compound & space group & theory & remark & result \\
\hline
PtNbHfS6 & P3m1, trigonal & HSE06+D3(BJ) & doubtful: it includes the strain energy of another functional's geometry & formation energy -1.16 eV/atom \\
Ga7P5Sb2 & R3m & r2SCAN & doubtful: the gap is so narrow that the bands may be crossed or inverted & theoretical band gap 0.12 eV \\